DFT results

## epsilon-CoSi, -4.5% biaxial strain in the (001) plane, other dimensions held
WC results
energy relative to the unstrained cell: 86.26 meV/atom

## orthorhombic ordered Sn0.25Si0.75C (space group Amm2, #38), +4.5% uniaxial strain along [001]
r2SCAN meta-GGA results
volume: 12.0 Å³ per atom

## cubic Rh3 Ti1 (space group Pm-3m, #221)
RPBE results
density of states within about 0.2 eV of the Fermi level: 0.962 states/eV per atom
mean Fermi velocity: 3.856 10⁵ m/s

## tetragonal ordered CdSe0.5Te0.5 (space group P-4m2, #115)
Stillinger-Weber (force field) results
shear modulus (Hill average): 24.34 GPa
Young's modulus (Hill average): 62.35 GPa
elastic constant C11: 80.79 GPa
elastic constant C12: 25.84 GPa
elastic constant C13: 34.88 GPa
elastic constant C33: 73.92 GPa

## ScInN2 (space group R-3m)
r2SCAN meta-GGA results
remark: without LO-TO splitting
highest zone-center phonon frequency: 600 cm⁻¹

## cubic K1 P4 Sc3 V1 (space group P-43m, #215), +2.4% biaxial strain in the (001) plane
DFT-LDA results
volume: 26.2 Å³ per atom

## monoclinic ordered CuTlS0.5Se1.5 (space group C2, #5)
PET-OMat-S (machine-learned potential) results
bulk modulus: 49 GPa

## orthorhombic C1 N4 Ti4 V1 (space group Immm, #71), -1.5% biaxial strain in the (001) plane
LAK results
calculated band gap: 0.00 eV

## cubic RbPbBr3
revPBE+D3(BJ) results
Poisson's ratio (Hill average): 0.308

## orthorhombic H2 Sc1 Ta1 (space group Pmmm, #47)
DFT (PBEsol) results
remark: without LO-TO splitting
highest zone-center phonon frequency: 1485 cm⁻¹

## monoclinic Ge2 Ir3 Ni5 Si6 (space group Pm, #6), +2% biaxial strain in the (001) plane
DFT (PBE) results
longest distance from Ni to its first shell of neighbours: 2.962 Å
strain normal to the (001) plane: -2.188 %

## rhombohedral ordered In0.5Ga0.5AlO3 (space group R32, #155), R32 order with 100% unlike pairs
DFT (PBE) results
remark: doubtful: it includes the strain energy of another functional's geometry
energy relative to the R3 order: 22.87 meV/atom

## monoclinic As1 Ga3 O12 P2 (space group C2, #5), +0.8% biaxial strain in the (001) plane
r2SCAN meta-GGA results
lattice constant a: 8.705 Å
lattice constant b: 4.932 Å
lattice constant c: 11.17 Å
density: 3.725 g/cm³
mean distance to the nearest neighbour: 1.624 Å
shortest distance from O to its first shell of neighbours: 1.528 Å

## orthorhombic B2 Fe1 Mo2 (space group Pmc21, #26)
DFT (PBE) results
formation energy: -0.45 eV per atom

## HgSnCO (space group R3m)
WC results
lowest optical phonon at the zone centre (negative if imaginary): 39.68 cm⁻¹

## CsCl-type TiRu, +0.8% biaxial strain in the (110) plane
DFT (PBE) results
density of states within about 0.2 eV of the Fermi level: 0.275 states/eV per atom
mean Fermi velocity: 6.257 10⁵ m/s
energy relative to the unstrained cell: 1.996 meV/atom
mean in-plane stress, positive in tension: 2.730 GPa